{"compound": "Li2Mg2HgCd5", "space_group": "P21/m", "method": "r2SCAN meta-GGA", "E_form [eV per atom]": -0.2}